Calculated properties

Q: What does HSE06 give for Ti₂CuAl₃ in P3m1, No. 156?
A: The density of states N(E) averaged over approximately EF ± 0.2 eV is 0.392 states/eV per atom.